Simulation summary

At the PBE0-D3(BJ) level, the gas-phase reaction Y(NMe2)3 + H2O → Y(NMe2)2(OH) + HNMe2 (remark: not checked against measurements) shows a ΔH_rxn at 298 K of -72.0 kJ/mol and a reaction entropy at 298 K and 1 bar of 28 J/(mol K).